compound & symmetry & theory & theoretical E$_g$ [eV] \\
\hline
aluminum orthoarsenate & Cmcm, #63 & HSE & 5.17 \\